Simulation summary

r2SCAN+rVV10 run on indium thorium telluride InTh4Te3 (space group Im-3m), (211) surface finished: surface energy = 1.1 J/m²
r2SCAN meta-GGA run on yttrium silver zirconium fluoride YAgZrF8 (space group C2/c), (110) surface finished: surface energy = 0.5 J/m²